Simulation summary

trigonal TiTe2(0001) on a cubic LiF(100) substrate was studied in r²SCAN+rVV10 with HSE06 band edges (remark: this method failed a lab check: a barrier's change between two metals on one substrate), where its barrier height ΦBn equals 7.24 eV and its barrier height ΦBp equals 4.61 eV.